DFT results

Compound	Symmetry	Functional	Remark	Energy of mixing from AgBr and CuBr in the Fm-3m structure [meV/atom]
tetragonal CuAgBr$_2$	P4/mmm	BLYP	doubtful: it includes the strain energy of another functional's geometry	31.03